Calculated properties

Q: What does DFT-PBE give for Co$_3$Fe$_2$ (No. 139)?
A: The heat of formation is 0.0 eV/atom.

Task: estimate the DFT-PBE result for NbHfC$_2$ (No. 123).
Answer: cell length a 3.227 Å, unit-cell parameter c 4.553 Å, density ρ 10.35 g/cm^3, mean nearest-neighbour distance 2.276 Å and shortest interatomic contact 2.276 Å

Task: estimate the PBE0@PBE result for the (001) face of rock salt silver(I) chloride (8.4 Å thick film).
Answer: calculated min. direct gap 4.844 eV
When bulk AgCl (Fm-3m) is measured, the smallest direct gap is 5.15 eV.

Q: What does DFT-PBE give for ZrHfSi$_2$O$_8$ (No. 119)?
A: The highest Gamma-point phonon wavenumber of the calculated cell is 982.6 cm^-1 and the mixing energy relative to HfSiO$_4$ and ZrSiO$_4$ in the I41/amd structure is 0.129 meV atom⁻¹.

Q: What does DFT-PBE give for a substitutional Sc impurity at the Sr site in Cd$_2$SrAs$_2$ (No. 164) (at a (0001) biaxial strain of +1.2% (ordered structure's axes), site fraction 1/6) (remark: doubtful: it includes the strain energy of another functional's geometry)?
A: The substitution energy is 1.6 eV.

Task: estimate the DFT-PBE result for a thin film exposing the (001) face of nickel monosilicide (NiSi) (around 11 Å in thickness).
Answer: DOS within ~0.2 eV of E$_F$ 0.371 states/eV per atom

Q: What does DFT-PBE give for the neutral Sb vacancy (site 2 of 3) in BiSb$_7$ (No. 160) (32-atom simulation cell, Sb-rich chemical potentials) (remark: doubtful)?
A: The defect formation energy is 1.6 eV.

Task: estimate the DFT-PBE result for a neutral vacancy on the sulfur sublattice in trigonal Zn₃SSeTe (P3m1) (under +0.75% of biaxial strain in the (0001) plane (on the ordered crystal's own axes), 24-atom cell).
Answer: mean outward NN displacement Δr around the defect -0.005 Å and largest host-atom relaxation distance 0.737 Å

Q: What does PBE+D3(BJ) give for a two-dimensional (2D) nanosheet of Bi$_2$Sb$_4$Se$_3$Te$_6$ (No. 12) (1-layer-thick film)?
A: The cleavage energy E$_{cl}$ is 0.4 J m-2.

Task: estimate the SevenNet-l3i5 (machine-learned potential) result for neutral interstitial O in Au$_3$Pd (No. 139) (32-atom simulation cell, Au-rich chemical potentials).
Answer: defect formation energy 1.2 eV

Q: What does DFT-PBEsol give for Al2AsP (P-4m2) (remark: doubtful)?
A: The static ε$_r$ is 11.

Task: estimate the SevenNet-0+D3(BJ) (machine-learned potential) result for CdI2-type magnesium dichloride.
Answer: C44 4.54 GPa and ν (Hill average) 0.249

Task: estimate the DFT (LDA) result for the (10-10) surface of IrPd3 (P-3m1) (7.0 Å film).
Answer: E$_{surf}$ 2.1 J m-2

Task: estimate the HSE06@PBE result for ordered Zn$_{0.5}$Cd$_{0.5}$S (No. 8).
Answer: calculated energy gap 2.6 eV

Q: What does DFT-PBEsol give for AlGa$_2$Zn$_6$BN$_8$ (No. 1)?
A: The heat of formation is -0.3 eV/atom.

Q: What does DFT-PBEsol give for InAgCs$_2$Br$_2$Cl$_4$ (No. 139)?
A: The CBM effective mass is 0.23 mₑ.